Simulation summary

r2SCAN predicts that orthorhombic CoRh₃ (space group Imm2, #44) has a R(450 nm) of 72 %, a R(550 nm) of 73 %, a R(633 nm) of 74 % and a R(650 nm) of 74 %.
r2SCAN gives orthorhombic Sr₃Mg₄Pt₄ (space group Immm, #71) a R(450 nm) of 45 %, a R(550 nm) of 52 %, a R(633 nm) of 58 % and a R(650 nm) of 59 %.
r2SCAN predicts that tetragonal Y₄Rh₃Pd (space group P4/mmm, #123) has a R(450 nm) of 34 %, a R(550 nm) of 43 %, a R(633 nm) of 56 % and a R(650 nm) of 58 %.
r2SCAN predicts that Mg3NiCu2 (space group Cmmm) has a R(450 nm) of 75 %, a R(550 nm) of 70 %, a R(633 nm) of 66 % and a R(650 nm) of 65 %.
r2SCAN gives Mg6Pt2Sn (space group Immm) a R(450 nm) of 66 %, a R(550 nm) of 74 %, a R(633 nm) of 76 % and a R(650 nm) of 75 %.
r2SCAN predicts that orthorhombic ordered Hf₀.₆₂₅Zr₀.₃₇₅ (space group Pmm2, #25) has a R(450 nm) of 58 %, a R(550 nm) of 61 %, a R(633 nm) of 58 % and a R(650 nm) of 57 %.
r2SCAN predicts that tetragonal LaPt₂Ga₂ (space group P4/nmm, #129) has a R(450 nm) of 46 %, a R(550 nm) of 49 %, a R(633 nm) of 59 % and a R(650 nm) of 60 %.
r2SCAN predicts that monoclinic Ca₃LaRh₂ (space group C2/m, #12) has a R(450 nm) of 48 %, a R(550 nm) of 48 %, a R(633 nm) of 53 % and a R(650 nm) of 53 %.